DFT results

Task: estimate the r2SCAN+rVV10 result for an inhibitor layer of hexanethiol (bound by HexSH + OH* → C6H13S* + H2O) on amorphous HfO2 surface bearing 6.7 OH groups per nm² (1.19 nm² periodic slab, molecular surface concentration 0.8 nm⁻²) (remark: one patch of a glass that a learned potential made).
Answer: average S-Hf bond length to the surface 2.69 Å, mean Bader (QTAIM) charge of a molecule's largest adsorbed fragment -0.63 e and change in the cell's dipole moment from the uninhibited surface (positive if its positive end points outward) -0.07 e Å